Simulation summary

## CaAuZnSi₂ (I4̄m2, no. 119), gold-197 Mössbauer spectra
r2SCAN results
quadrupole splitting (Au): -1.32 mm/s
field gradient Vzz (Au): -12.5 ×10²¹ V/m²
field gradient's asymmetry (Au): 0.00

## NiAuGa (Cmcm, no. 63), gold-197 Mössbauer spectra
r2SCAN results
quadrupole splitting (Au): 1.51 mm/s
field gradient Vzz (Au): 14.1 ×10²¹ V/m²
field gradient's asymmetry (Au): 0.23

## KSbF₆ (P4₂/mcm, no. 132), conduction electrons
HSE06+SOC results
Seebeck coefficient at 300 K (doping 1e+21 per cm³): -26 μV/K

## CuIn2AsS2 (I-4m2)
r2SCAN results
rms displacement along one axis at 298 K (Cu): 0.143 Å
rms displacement along one axis at 298 K (In): 0.115 Å
rms displacement along one axis at 298 K (As): 0.112 Å
rms displacement along one axis at 298 K (S): 0.106 Å

## NiPd₂Pt (C2/m, no. 12)
r2SCAN results
field gradient Vzz (Pt): 3.46 ×10²¹ V/m²
field gradient's asymmetry (Pt): 0.45

## SrAg2AuIn (Imm2)
r2SCAN results
field gradient Vzz (Au): -19.5 ×10²¹ V/m²
field gradient's asymmetry (Au): 0.45

## Y₁₆Mg₃Ir₄Al (R3m, no. 160)
r2SCAN results
electrons outside the atoms per formula unit: 0.32

## Na₃MnNp₃S₈ (R3̄m, no. 166)
HSE06 results
theoretical band gap: 0.80 eV

## Ti₅AuGa₂ (I4/mcm, no. 140)
r2SCAN results
electrons outside the atoms per formula unit: 0.10

## NbOCl3 (P-421m), holes
r2SCAN+SOC results
remark: The holes are so heavy that they may hop rather than move in bands, which the calculation assumes
highest power factor over relaxation time (600 K): 17 ×10¹⁰ W/(m K² s)
highest power factor over relaxation time (900 K): 19 ×10¹⁰ W/(m K² s)

## Ca2Al2Hf2O9 (Pbcn), Nb on Hf's site
r2SCAN with HSE06 band edges results
transition level above valence band (-2/-3): 6.77 eV
transition level below conduction band (-2/-3): 0.07 eV

## orthorhombic Ba2SiO4 (Pnma), N on O's site, site 4c at 0.49 0.25 0.58, in the growth that favours it most
r2SCAN with HSE06 band edges results
formation energy with Fermi level in mid gap: 1.32 eV